DFT results

GeSi₅ (P3m1) by GGA-PBEsol -> formation energy 0.01 eV per atom
CuScSe₄Zn₂ (I-42m), on the lattice of CuZn2AlSe4 by GGA-PBE -> calculated minimum vertical band gap 1.483 eV
HfS₄Sn, nanosheet by HSE06@PBE -> CBM depth below vacuum 6.00 eV
GdNdO₆V₂ (P4/mmm) by GGA-PBE -> average volume per atom 11.4 Å^3/atom